Computed values

r²SCAN+D3(BJ) gives paraelectric LiNbO3 (R-3c) a formation energy per atom of -2.79 eV per atom. In experiments on LiNbO3 (hexagonal, R3c), the formation enthalpy is -1365.2 kJ/mol (298 K).
DFT (PBEsol) gives PtCoNi$_{6}$ (R-3m, No. 166) a formation energy per atom of 0.09 eV per atom.
r2SCAN meta-GGA predicts that Sn4C3Ge (R3m) (remark: doubtful: it includes the strain energy of another functional's geometry) has a formation energy per atom of 0.72 eV per atom.
LAK predicts that TiWNS (P-6m2, No. 187) (remark: doubtful: it includes the strain energy of another functional's geometry) has a formation energy per atom of -0.64 eV per atom.
MACE-MPA-0 (machine-learned potential) predicts that Ru$_{3}$Cu$_{2}$ (P-3m1, No. 164) has a formation energy per atom of 0.76 eV per atom.
r2SCAN meta-GGA gives CdMn3Te4 (P-3m1) (remark: not the ground state; doubtful: it includes the strain energy of another functional's geometry) a formation energy per atom of -0.42 eV per atom.
r2SCAN meta-GGA predicts that WC-type CrC (remark: doubtful: it includes the strain energy of another functional's geometry) has a formation energy per atom of 0.06 eV per atom.
MACE-MPA-0 (machine-learned potential) predicts that Sr2ZrTiO6 (P4mm) has a formation energy per atom of -3.32 eV per atom.
revTPSS gives SrCeNiO$_{4}$ (I4mm, No. 107) (remark: doubtful: it includes the strain energy of another functional's geometry) a formation energy per atom of -2.41 eV per atom.
optB88-vdW gives ordered Ge$_{0.5}$Si$_{0.5}$C (R3m, No. 160) (remark: doubtful: it includes the strain energy of another functional's geometry) a formation energy per atom of 0.03 eV per atom.
DFT (PBEsol) gives BiSb (P2$_{1}$/m, No. 11) a formation energy per atom of 0.01 eV per atom.
DFT (PBEsol) gives ordered In$_{0.4}$Ga$_{0.6}$P (C2, No. 5) (remark: doubtful: it includes the strain energy of another functional's geometry) a formation energy per atom of -0.31 eV per atom.